Simulation summary

Measurements on LuO4V (I41/amd) find a band gap of 3.8 eV (single crystal). With mTASK, we obtain for zircon-type LuO4V a computed E_gap of 4.19 eV.

With mBJ, we obtain for SrLa2PbO6 (space group R-3) (on the lattice of CaLa2PbO6) a computed E_gap of 4.14 eV.